Computed values

vdW-DF2 predicts that neutral antisite germanium on the rhodium sublattice in Ba2RuRhGe2 (barium ruthenium rhodium germanide) (space group #115) (24-atom supercell) has a near-Fermi-level density of states (DOS, window half-width ≈ 0.4 eV) of 0.690 states/eV per atom.
r²SCAN+D3(BJ) gives CuCl4 (copper chloride) (space group #12) a density of 2.658 g cm⁻³, a mean NN distance of 2.142 Å, a lattice parameter along the a axis of 6.427 Å, a lattice parameter b of 12.83 Å, a cell length c of 6.394 Å and a β angle of the conventional unit cell of 103.3 deg.
r²SCAN gives Mn2Ru5RhGa4 (space group Cm) (remark: not the ground state) a mean bond length at the Rh site for 8-fold coordination of 2.609 Å and a mean bond length at the Ru site for 8-fold coordination of 2.592 Å.
HSE gives substitutional scandium on the antimony site (site 1 of 3) in SbTe (space group #164) (site fraction 1/18) (remark: doubtful: it includes the strain energy of another functional's geometry) a substitution energy E_sub of -3.30 eV.
GGA-PBEsol predicts that substitutional titanium on the manganese site in Zr2MnCu intermetallic (space group #123) (site fraction 1/8) has a near-Fermi-level density of states (DOS, window half-width ≈ 0.4 eV) of 0.974 states/eV per atom, a degree of spin polarisation around E_F of 0.81 %, a M_tot per cell of 1.162 μ_B and a highest spin moment of any atom of 0.638 μ_B.
GGA-PBEsol gives Ca substituting for Mg in rock-salt MgSe (space group Fm-3m) (1 in 27) a substitution energy E_sub of -1.39 eV.
GGA-PBEsol predicts that a (110)-oriented surface of Ti3In intermetallic (space group #225) (6.9 Å thick layer) (remark: doubtful: the cell's symmetry or starting geometry may have kept it from a lower structure) has a work function of 4.29 eV.
GGA-PBEsol predicts that Pt6Cu3NiAl6 intermetallic (space group #107) has a ΔH_f of -0.48 eV per atom.
r²SCAN predicts that substitutional silver on the gold site in AuCu5Zn2 intermetallic (space group #55) (site fraction 1/4) has a lattice parameter along the a axis of 5.294 Å, a lattice parameter b of 10.51 Å, a cell length c of 3.659 Å, an avg. dopant–NN distance (12 neighbors) of 2.660 Å and a relative change in volume per atom of -0.099 %.
GGA-PBEsol predicts that FrNaS (francium sodium sulfide) (space group #63) has a mean atomic volume of 35.1 A^3/atom.
DFT-LDA gives a neutral silver-site vacancy (next to 12 Ag) in Ag7Cu intermetallic (space group #65) (32-atom supercell) (remark: doubtful) a near-Fermi-level density of states (DOS, window half-width ≈ 0.4 eV) of 0.258 states/eV per atom.
r²SCAN+D3(BJ)-ATM+SOC gives substitutional hafnium on the ruthenium site in B2 RuTi (space group #221) (site fraction 1/16) (remark: doubtful: it includes the strain energy of another functional's geometry) a substitution energy E_sub of 3.01 eV.